DFT results

Q: What does CCSD(T)//ωB97X-D3(BJ) give for the gas-phase DEA channel HOCH2CH2OH + e⁻ → CH2CH2OH⁻ + OH (parent molecule: ethylene glycol) (remark: not checked against measurements)?
A: The 0 K thermochemical threshold energy is 3.39 eV.

Task: estimate the r²SCAN ΔSCF on r²SCAN+rVV10 geometries result for a Cl atom (bonded to Al of the surface) of reacted SiH2Cl2 (split into ClH2Si (on Al and N) and Cl (on Al)) on bare AlN(10-10) (coverage 1.08 per nm²) (remark: its lab check passed, but had no case like this; other products may be lower).
Answer: Cl 2p3/2 binding energy (referenced to the vacuum level of the adsorbate-free surface, calibrated to one measured line) 204.19 eV